Q: What does ωB97M-V/C-PCM//B3LYP-D4 give for aqueous HF-assisted peracetic acid oxidation of the Si-Si bond of SiH2F-SiH3, a cluster model for silicon (+3 explicit H2O, [preassociated etchant] = 1 M, stepwise oxidation) (remark: this method missed its lab check; in ωB97M-V/SMD it lies below a neighboring minimum, so is no barrier from that side)?
A: The Gibbs energy of the first transition state relative to the separated reactants (Si-O forms and H transfer, 25 °C) is 40.5 kJ/mol.

Task: estimate the HSE result for the C–Cr complex (C_Si–Cr_i) in elemental silicon-I (spin-polarized, total moment 5 μB at charge state +1 and 4 μB at charge state 0, not the lowest-energy structure but a metastable one at charge state 0) (remark: the pair isn't bound at some charges; a lower electronic state isn't ruled out; from an extrapolated curve; such barriers missed their lab check, and real ones can be far lower).
Answer: classical capture barrier from the configuration-coordinate curves (electron capture at charge +1) 0.01 eV and classical capture barrier from the configuration-coordinate curves (hole capture at charge 0) 1.70 eV

Q: What does r²SCAN give for a Zn atom (bonded to 4 O; 2.51 Å from the defect) at interstitial H (charge -1; as a hydroxyl; nearest metals Zn at 2.4 Å, Zn at 2.5 Å, In at 2.7 Å, In at 3.0 Å and Zn at 3.1 Å) in a-InGaZnO (In:Ga:Zn = 5:1:3) (remark: not checked against measurements; a learned potential made the glass; it may ionize in a larger cell; metals trap two of the electrons, and in HSE06 such forms are almost never as stable as charge +1; without the cell's charged background, about 0.2 eV higher per unit of positive charge; with the core hole its sign may differ)?
A: The initial-state Zn 1s binding-energy shift (relative to its element's mean in the defect-free film) is 0.60 eV and the initial-state Zn 1s binding-energy shift (relative to the same atom without the defect) is 0.40 eV.

Task: estimate the PBEsol on HSE06 geometries result for the Cl–Zr complex (Cl_O–Zr_Al) in α-aluminium oxide (R-3c) (charge +1, spin 1/2, about C1 symmetry, nucleus: Al with 5 O at 1.77 to 2.03 Å and 1 Cl at 2.13 Å, 4.09 Å from the atom with the most spin) (remark: the sign means little, as η is near 1).
Answer: quadrupole coupling eQVzz/h of ²⁷Al -5.77 MHz

Q: What does HISS + transition-state theory with a kT/h prefactor give for a Si dangling bond (backed by three Si, a centre of the Pb family) near the interface of interface between SiO2 and Si(001) (0.9 Å into the Si from interface 1, total charge -1, reaction: Si-H + H in a bond of the channel → bare Si + H2) (remark: one path at one site in one model; the bonds that change differ from those named; the same calculation in HSE06 missed its lab check)?
A: The log10 of the zero-point-corrected reverse rate per second (at 125 °C) is 5.4 and the log10 of the zero-point-corrected reverse rate per second (at 400 °C) is 8.7.

Q: What does HSE give for Hg incorporated on the Sn sublattice (Hg_Sn) in rutile stannic oxide (charge 0, spin 1, about D2h symmetry, nucleus: Sn with 6 O at 2.05 to 2.07 Å, 3.75 Å from the atom with the most spin, mean of 4 alike) (remark: the isotropic part lacks core polarization)?
A: The principal ¹¹⁹Sn hyperfine value (smallest in size) is 50.1 MHz, the principal ¹¹⁹Sn hyperfine value (middle in size) is 54.4 MHz and the principal ¹¹⁹Sn hyperfine value (largest in size) is 55.3 MHz.

Task: estimate the CCSD(T)//ωB97X-D3(BJ) result for the gas-phase ion-pair formation e⁻ + GaBr3(NHMe2) → GaBr3⁻ + HNMe2⁺ + e⁻ (remark: not checked against measurements).
Answer: thermochemical threshold energy at 0 K 7.93 eV

Q: What does r²SCAN+rVV10 give for the reaction N-H* + InMe3 → N-InMe2* + CH4 (first ligand exchange) on θ-phase TaN(0001) with one monolayer of NH occupying the lattice sites of the next N layer (surface supercell of 0.89 nm²) (remark: a structure isn't fully relaxed; its electronic state is in doubt)?
A: The Bader charge of the reacting H atom at the transition state is 0.38 e, the Bader charge of the reacting In atom at the transition state is 1.44 e and the Bader charge of the reacting C atom at the transition state is -0.38 e.

Task: estimate the RPBE//rev-vdW-DF2 result for CH3CH(CH3)NCHCH adsorbed on Al-terminated NiAl(100) (remark: the same calculation in rev-vdW-DF2 missed its lab check).
Answer: formation energy (against CH4(g), NH3(g) and H2(g)) 4.27 eV

Q: What does LAK on r²SCAN geometries give for a Zn atom (bonded to 4 O at 1.89 to 2.09 Å) in a-InGaZnO (In:Ga:Zn = 1:2:1) (sample 7, generated by quenching, no defect introduced) (remark: such values missed their lab check; a learned potential made the glass)?
A: The quadrupole coupling C_Q of ⁶⁷Zn is -27.5 MHz.

Task: estimate the HISS result for the B_Si point defect near the interface of SiO2 on Si3N4 (0.8 Å from interface 2 in a-SiO2, coordinated by 1 N and 3 O) (remark: one site in one model; one charge is only metastable; the same calculation in HSE06 missed its lab check).
Answer: transition level above valence band of amorphous Si3N4 (+1/0) -0.25 eV

Q: What does PBE0-D3(BJ)//ωB97X-D3(BJ) give for the reactant adduct in the vapor-phase ligand-exchange step NbH2Cl3 + AlH3 → NbH3Cl2 + AlH2Cl (spin singlet) (remark: not checked against measurements)?
A: The enthalpy at 298 K relative to the separated reactants is -143.1 kJ/mol.

Q: What does HSE give for Ge on Si's site near the interface of HfO2/SiO2 on Si(001) (1.2 Å into the amorphous SiO2 from interface 2, the first interface of SiO2 with HfO2, at a site bonded to 4 O, Fermi level at the VBM of Si, against Ge and Si) (remark: one site in one model; not checked against measurements)?
A: The formation energy (charge 0) is 3.67 eV.

Task: estimate the optB88-vdW//rev-vdW-DF2 result for the elementary step HCOOH* → COOH* + H* over Mo(321) in the presence of 1.2 adsorbed PhEt molecules per nm² (1.67 nm² cell, PhEt: ethylbenzene) (remark: the same calculation in rev-vdW-DF2 missed its lab check on clean surfaces' barriers).
Answer: activation barrier from the adsorbed reactant 0.41 eV and reverse activation barrier from the separately adsorbed products 1.01 eV

Q: What does HSE06-D3(BJ)//r²SCAN+rVV10 give for the ligand transfer F* + B(CH3)3 → CH3* + BF(CH3)2, which hands CH3 to a top Al atom (originally bonded to 5 F) on surface site with coordination number 5 on α-AlF3(01-12) (cell area 1.92 nm²) (remark: r2SCAN+rVV10 missed its lab check on barriers)?
A: The activation barrier (from the adsorbed state) is 0.67 eV, the transition-state energy (relative to the separated reactants) is 0.04 eV, the reverse barrier (from the adsorbed products) is 0.08 eV and the overall barrier (largest rise from any state to a later one, desorption included) is 1.84 eV.

Q: What does PBEsol on HSE06 geometries give for the model's 4 O atoms bonded to three Al and one Hf in the amorphous Al2O3 in a stack of non-crystalline HfO2 layer over a non-crystalline Al2O3 underlayer (remark: atoms' shifts narrowly missed their lab check; one small model of the interface)?
A: The mean initial-state O 1s binding-energy shift (relative to the mean line inside the amorphous Al2O3) is 0.11 eV, the lowest initial-state O 1s binding-energy shift (relative to the mean line inside the amorphous Al2O3) is -0.21 eV and the highest initial-state O 1s binding-energy shift (relative to the mean line inside the amorphous Al2O3) is 0.46 eV.

Task: estimate the r²SCAN ΔSCF on r²SCAN+rVV10 geometries result for a Zn atom (in C2H5Zn; bonded to C, and to 3 O of the surface) of the adsorbed product of the step O-H* + ZnEt2 → O-ZnEt* + C2H6 on hydroxyl-covered monoclinic HfO2(001) with a bridging OH density of 7.6 × 10¹⁴ cm⁻² (surface coverage 0.95 nm⁻²) (remark: its lab check passed, but had no case like this; its calibration, in a metal, may not carry over; the product may have lower forms).
Answer: core-level Zn 2p3/2 binding energy (from the vacuum level of the adsorbate-free surface, calibrated to one measured line) 1026.36 eV

Q: What does r²SCAN+rVV10 give for the band of the Ti-O stretch of O bonded to Ga and Ti (one mode per cell) at the reacting site after the step O-H* + TiCl4 → O-TiCl3* + HCl on a-InGaZnO4 surface at a coverage of 6.9 OH/nm² (simulation cell of 1.2 nm²) (remark: one small patch, and a learned potential made the glass; the product may have lower forms)?
A: The mean length of the stretching bonds is 1.719 Å and the Cartesian force constant between the bond's two atoms (along the bond) is 28.7 eV/Å².

Q: What does GGA-PBEsol give for the band of the Hf-O stretch of OH bonded to Hf (the highest in wavenumber of 3 such; one mode per cell) at the reacting site after the step O-Hf(C5H5)(OH)2* + H2O → O-Hf(OH)3* + CpH (earlier: HfCp(NMe2)3 binds at O-H and loses NMe2 as HNMe2, then H2O replaces the grafted group's NMe2 with OH, releasing HNMe2 (twice)) on α-cristobalite SiO2(101) with 4.9 single silanols per nm² (1.6 nm² cell) (remark: not checked against measurements; the product may have lower forms; less sure, as it couples to atoms that were held; rough, from few k-points)?
A: The infrared intensity (per cell, summed over both in-plane directions) is 100 km/mol.

Task: estimate the r²SCAN+rVV10 result for the reaction Pd* + PEt3(g) → Pd(PEt3)* at a top Pd atom (originally bonded to 4 Cl) on α-PdCl2(110) (1.55 nm² cell) (remark: not checked against measurements).
Answer: reaction energy of the ligand's uptake -1.68 eV

Q: What does r²SCAN+rVV10 give for (benzene)(1,3-cyclohexadiene)ruthenium adsorbed on bare monoclinic WO3(001) (coverage 0.92 × 10¹⁴ cm⁻², molecular state) (remark: not checked against measurements; the gap nearly closes, so it's sensitive to the cell and method)?
A: The adsorption energy (negative if bound) is -1.44 eV.

Task: estimate the GGA-PBEsol result for a lone aluminum adatom at an A step on Al(111) whose edge has zinc in every second site (remark: the same calculation in r2SCAN+rVV10 missed its lab check on barriers; the adatom is metastable, as it's lower once it enters or rearranges the surface; the added element's arrangement is assumed).
Answer: hopping barrier on the upper terrace 0.030 eV, hopping barrier along the step's foot 0.400 eV, barrier for descending the step by exchange, from its upper edge 0.000 eV and Ehrlich-Schwoebel barrier by exchange (descent saddle less terrace saddle) 0.016 eV

Task: estimate the optB88-vdW//rev-vdW-DF2 result for the dissociation of adsorbed CH3CH(CH3)O into adsorbed CH3C(CH3)O and H on Pt(111) (remark: not checked against measurements).
Answer: reaction energy (each species adsorbed separately) -0.44 eV

Task: estimate the B3LYP-D4/C-PCM result for the second intermediate in the aqueous cleavage of the Si-Si bond of SiH(SiH3)(OH)-SiH3 (a cluster model of silicon) by HF with H3O⁺ (3 further explicit waters, etchant at 1 mol/L, its parts already together, associative path; at this point: adduct).
Answer: Si-Si distance (bond to the leaving group) 2.351 Å, Si-F distance (new bond) 1.717 Å and angle between the new bond and the bond to the leaving group 101 degrees

Q: What does r²SCAN give for an O vacancy with added 2 H near the interface of Al2O3 on GaN(0001) (4.8 Å into the amorphous Al2O3 from interface 1, the Ga face, (0001), of GaN against Al2O3) (remark: one site in one model; a lower state of another sort isn't counted; a lower structure may be missing; the passivant doesn't stay bonded at the defect; a nearby site is lower; not checked against measurements)?
A: The binding energy (positive if bound) relative to 2 free H atoms (Fermi level at the VBM of GaN) is 6.32 eV.

Q: What does r²SCAN + defect scattering theory give for the rearranged defect that started as N on the Au site in AuAl (P21/m) (initial site Au(2e), nearest-neighbor distance to Al 2.59 Å, β = 92°) (remark: not checked against measurements; a host atom left its site as it relaxed)?
A: The residual resistivity in the dilute limit (averaged over directions) is 28.9 μΩ cm per at.%, the residual resistivity in the dilute limit (along a) is 39.2 μΩ cm per at.%, the residual resistivity in the dilute limit (along b) is 29.2 μΩ cm per at.% and the residual resistivity in the dilute limit (along c) is 18.2 μΩ cm per at.%.

Q: What does r²SCAN+rVV10//rev-vdW-DF2 give for CHC(CH)N adsorbed on CoSi2(110) exposing both Co and Si atoms (remark: the same calculation in rev-vdW-DF2 missed its lab check)?
A: The formation energy (against CH4(g), NH3(g) and H2(g)) is 3.37 eV.

Q: What does r²SCAN-D4/SMD//B3LYP-D4 give for the Si-Sn oxidation reaction of SiH3-SnH3 (a molecular model of SiGeSn) with aqueous peroxyacetic acid (3 additional explicit water molecules, 1 M etchant, stepwise oxidation) (remark: this method missed its lab check)?
A: The Gibbs energy of the reactant complex relative to the separated reactants (25 °C) is 25.4 kJ/mol, the Gibbs energy of the intermediate relative to the separated reactants (adduct, 25 °C) is 73.5 kJ/mol, the Gibbs energy of the second transition state relative to the separated reactants (Sn-O forms, Si-Sn breaks, O-O breaks and H transfer, 25 °C) is 77.4 kJ/mol and the Gibbs energy of the product complex relative to the separated reactants (25 °C) is -393.2 kJ/mol.

Task: estimate the HSE06 + one-dimensional multiphonon theory result for N in an interstitial position (N_i) in ordered Hf0.5Zr0.5O2 (Pc) (spin-polarized, total moment 0 μB at charge state +3 and 1 μB at charge state +2, not the lowest-energy structure but a metastable one at charge state +3) (remark: the host also self-traps holes; such values missed their lab check badly, and real capture can be far faster).
Answer: direct multiphonon capture cross-section at 300 K (hole capture at charge +2) 1.3e-18 cm², direct multiphonon capture cross-section at 150 K (hole capture at charge +2) 1.3e-19 cm², direct multiphonon capture cross-section at 450 K (hole capture at charge +2) 3.7e-18 cm², direct multiphonon capture coefficient at 300 K (hole capture at charge +2) 9.8e-12 cm³/s and activation energy of the capture cross-section near 300 K (hole capture at charge +2) 0.07 eV

Task: estimate the LAK on r²SCAN geometries result for α-Ga2O3 (R-3c) with Ge on 3.12% of the Ga sites (1.3×10²¹ cm⁻³) (periodic array of neutral dopants, at the undoped r2SCAN lattice, no spin-orbit coupling) (remark: the same calculation in HSE06 missed its lab check).
Answer: optical effective mass (undoped host with as many electrons in rigid bands) 0.438 m_e and unscreened plasma energy (undoped host with as many electrons in rigid bands) 2.02 eV

Task: estimate the ωB97X-D3(BJ) result for the ligand-exchange pathway from Sc(C2H5)Br2 + Zn(C2H5)2 to Sc(C2H5)2Br + Zn(C2H5)Br in the gas phase.
Answer: Sc-C distance (new bond in the first product) 2.14 Å, Sc-C Mayer bond order (new bond in the first product) 0.98, Hirshfeld charge on the Sc in the first product 0.52 e, Zn-Br distance (new bond in the second product) 2.24 Å, Zn-Br Mayer bond order (new bond in the second product) 1.04 and Hirshfeld charge on the Zn in the second product 0.48 e

Q: What does binary-encounter-Bethe (BEB) theory on G0W0 levels//ωB97X-D3(BJ) give for gaseous InCl2(NEt2) (name: dichloro(diethylamido)indium) (remark: not checked against measurements)?
A: The electron-impact ionization rate coefficient (Maxwellian electrons, kT = 2 eV) is 5.7e-16 m³/s, the electron-impact ionization rate coefficient (Maxwellian electrons, kT = 3 eV) is 4.8e-15 m³/s, the electron-impact ionization rate coefficient (Maxwellian electrons, kT = 5 eV) is 3.2e-14 m³/s and the electron-impact ionization rate coefficient (Maxwellian electrons, kT = 10 eV) is 1.7e-13 m³/s.